Simulation summary

compound & system & theory & remark & base-10 logarithm of the equilibrium fractional coverage of the intact adsorbate at 250 °C, without reactions \\
\hline
a-SiO2 (4.1 OH/nm²) & RuO4 adsorbed on a full inhibitor layer of acetic acid (bound by AcOH + OH* → C2H3O2* + H2O; 3.4 per nm²), 1.45 nm² cell, gas at 10 Pa & transition-state theory on r²SCAN+rVV10 & not checked against measurements; one patch of a glass that a learned potential made; the slab has a lower form; with estimated vibrations & -6.5 \\
bare Ru(0001) & HfCl4 adsorbed on a full inhibitor layer of thiophene (bound by thiophene → C4H4S*; 2.5 per nm²), 1.57 nm² cell, gas at 10 Pa & transition-state theory on optB88-vdW//r²SCAN+rVV10 & not checked against measurements; with estimated vibrations & -4.4 \\
amorphous Si3N4 with surface densities of 4.3 NH2 and 4.3 NH per nm² & H2O adsorbed on a full inhibitor layer of acetic acid (bound by AcOH + NH2* → C2H3O2* + NH3; 4.3 per nm²), 1.16 nm² cell, gas at 10 Pa & transition-state theory on HSE06-D3(BJ)//r²SCAN+rVV10 & r2SCAN+rVV10 missed its lab check on layers' densities and losses; one patch of a glass that a learned potential made; the slab has a lower form & -6.8 \\
clean W(110) surface & isopropoxodimethylaluminium adsorbed on a full inhibitor layer of aniline (bound by aniline → C6H6N* + ½ H2; 2.0 per nm²), less one molecule per cell,, 1.48 nm² cell, gas at 10 Pa & transition-state theory on optB88-vdW//r²SCAN+rVV10 & not checked against measurements; with estimated vibrations & 0.0 \\
clean Mo(110) surface & tetrakis(dimethylamido)hafnium adsorbed, 1.12 nm² cell, gas at 10 Pa & transition-state theory on r²SCAN+rVV10 & - & 0.0 \\
a-Al2O3 (7.2 OH/nm²) & bis(ethylcyclopentadienyl)ruthenium adsorbed on a full inhibitor layer of ethanol (bound by EtOH + OH* → C2H5O* + H2O; 5.4 per nm²), 1.11 nm² cell, gas at 10 Pa & transition-state theory on ωB97M-V//r²SCAN+rVV10 & not checked against measurements; one patch of a glass that a learned potential made; the slab has a lower form; with estimated vibrations & -6.5 \\
bare TiN(100) slab & trimethoxy(phenyl)silane adsorbed, 1.16 nm² cell, gas at 10 Pa & transition-state theory on r²SCAN+rVV10 & not checked against measurements; crowded by its periodic images & 0.0 \\
a-HfO2 (6.7 OH/nm²) & methoxo(methyl)bis(methylcyclopentadienyl)hafnium adsorbed on a full inhibitor layer of butanethiol (bound by BuSH + OH* → C4H9S* + H2O; 3.3 per nm²), 1.19 nm² cell, gas at 10 Pa & transition-state theory on HSE06-D3(BJ)//r²SCAN+rVV10 & not checked against measurements; one patch of a glass that a learned potential made; with estimated vibrations & -5.3 \\